{"formula": "one Br atom on freestanding h-BN monolayer with a 4-atom nanopore (one N and its 3 nearest neighbours missing)", "case": "landing-site geometry", "xc": "r²SCAN+rVV10", "remark": "bonds of the sheet break open", "distance from the sheet's mid-plane [Å]": 1.12, "Bader charge of Br [e]": 0.39, "magnetic moment in the PAW sphere of Br [μB]": 0.18, "shortest distance from the guest Br to the sheet's N [Å]": 1.85, "largest displacement of an atom of the sheet [Å]": 0.81, "net spin moment [μB]": 1}
{"formula": "one B atom on free-standing pristine monolayer 1H-WSe2", "case": "at its deepest site", "xc": "r²SCAN+rVV10", "remark": "a lower site may be missing", "distance from the sheet's mid-plane [Å]": 0.00, "Bader charge of B [e]": -0.09, "magnetic moment in the PAW sphere of B [μB]": 0.06, "shortest distance from the guest B to the sheet's W [Å]": 2.05, "largest displacement of an atom of the sheet [Å]": 0.37, "net spin moment [μB]": 1}
{"formula": "one Se atom on freestanding graphene bearing a divacancy whose 4 pore-rim carbon atoms have been exchanged for O", "case": "landing-site geometry", "xc": "r²SCAN+rVV10", "distance from the sheet's mid-plane [Å]": 2.13, "Bader charge of Se [e]": -0.08, "magnetic moment in the PAW sphere of Se [μB]": 0.00, "shortest distance from the guest Se to the sheet's C [Å]": 2.06, "largest displacement of an atom of the sheet [Å]": 0.34, "net spin moment [μB]": 0.00}
{"formula": "single Pb atom on freestanding 1H-WSe2 monolayer with two adjacent Se column vacancies (four Se atoms missing)", "case": "at its landing site", "xc": "r²SCAN+rVV10", "remark": "this method missed its lab check", "distance from the sheet's mid-plane [Å]": 2.44}
{"formula": "one Cl atom on free-standing monolayer 1H-WS2 with two S vacancies, one in each face and as close as they can be", "case": "where it lands", "xc": "r²SCAN+rVV10", "distance from the sheet's mid-plane [Å]": 1.74, "Bader charge of Cl [e]": -0.53, "magnetic moment in the PAW sphere of Cl [μB]": 0.00, "shortest distance from the guest Cl to the sheet's W [Å]": 2.44, "largest displacement of an atom of the sheet [Å]": 0.22, "net spin moment [μB]": 1}
{"formula": "single Cd adatom on free-standing graphene containing a reconstructed V2(555-777) divacancy", "case": "at its landing site", "xc": "r²SCAN+rVV10", "remark": "this method missed its lab check", "distance from the sheet's mid-plane [Å]": 3.24}
{"formula": "single Sc atom on freestanding 1T-TiS2 monolayer with two S vacancies at nearest sites on opposite faces", "case": "at the site with the largest binding energy", "xc": "r²SCAN+rVV10", "remark": "at its deepest site the atom has taken the place of one Ti, which it pushed off", "distance from the sheet's mid-plane [Å]": 0.19, "Bader charge of Sc [e]": 1.77, "Hirshfeld moment of Sc [μB]": 0.03, "net spin moment [μB]": 1, "shortest Sc-S distance [Å]": 2.40, "shortest Sc-Ti distance [Å]": 3.13}
{"formula": "one Zr atom on free-standing monolayer 1H-MoSe2 with a vacancy of one Mo and all its six Se neighbours", "case": "at its deepest site", "xc": "r²SCAN+rVV10", "distance from the sheet's mid-plane [Å]": 0.00, "Bader charge of Zr [e]": 1.66, "Hirshfeld moment of Zr [μB]": 0.00, "net spin moment [μB]": 0.0, "shortest Zr-Se distance [Å]": 2.64, "shortest Zr-Mo distance [Å]": 2.87}
{"formula": "single Sc atom on free-standing graphene with a six-atom vacancy (one ring removed) whose 6 edge atoms are each terminated by one F", "case": "activated state for permeation through the membrane", "xc": "r²SCAN+rVV10", "distance from the sheet's mid-plane [Å]": 1.82, "Bader charge of Sc [e]": 1.65, "Hirshfeld moment of Sc [μB]": 0.03, "net spin moment [μB]": 0.87, "shortest Sc-C distance [Å]": 2.00, "shortest Sc-F distance [Å]": 2.01}
{"formula": "single Pb atom on free-standing graphene with a six-atom vacancy (one ring removed) whose 6 edge atoms are each terminated by one F", "case": "at its landing site", "xc": "r²SCAN+rVV10", "remark": "this method missed its lab check", "distance from the sheet's mid-plane [Å]": 2.02}
{"formula": "one N atom on free-standing graphene with a Stone-Thrower-Wales defect", "case": "sitting at the deepest site available to it", "xc": "r²SCAN+rVV10", "remark": "bonds of the sheet break open; new bonds form within the sheet", "distance from the sheet's mid-plane [Å]": 0.18, "Bader charge of N [e]": -1.28, "magnetic moment in the PAW sphere of N [μB]": 0.03, "shortest distance from the guest N to the sheet's C [Å]": 1.39, "largest displacement of an atom of the sheet [Å]": 2.25, "net spin moment [μB]": 1}
{"formula": "one Cs atom on free-standing monolayer 1T-TiS2 with two S vacancies, one in each face and as close as they can be", "case": "at the transition state for passing through", "xc": "r²SCAN+rVV10", "distance from the sheet's mid-plane [Å]": 0.12, "Bader charge of Cs [e]": 0.79, "Hirshfeld moment of Cs [μB]": 0.01, "net spin moment [μB]": 3, "shortest Cs-S distance [Å]": 3.32, "shortest Cs-Ti distance [Å]": 3.49}